DFT results

With CCSD(T)//ωB97X-D3(BJ), we obtain for the electron-induced dipolar dissociation of gaseous CoHF into H⁻ and CoF⁺ (remark: not checked against measurements) a thermochemical threshold E$_{th}$(0 K) of 10.91 eV.

With CCSD(T)//ωB97X-D3(BJ), we obtain for dissociative ionization of gaseous SiH$_3$(NC$_4$H$_8$) to SiH$_3$⁺ + NC$_4$H$_8$ + 2e⁻ by electron impact (ligand: pyrrolidino) (remark: not checked against measurements) a thermochemical threshold E$_{th}$(0 K) of 11.89 eV.

Calculations on the gas-phase dissociative electron attachment e⁻ + Ca(allyl)2 → Ca(allyl)⁻ + allyl with ωB97M-V//ωB97X-D3(BJ) (remark: not checked against measurements) yield a thermochemical threshold E$_{th}$(0 K) of 1.78 eV.

With B2GP-PLYP-D3(BJ)//ωB97X-D3(BJ), we obtain for dissociative electron ionisation of isolated GaF(NH$_2$) (products: GaF, NH$_2$⁺, 2 e⁻) (remark: not checked against measurements) a thermochemical threshold E$_{th}$(0 K) of 12.30 eV.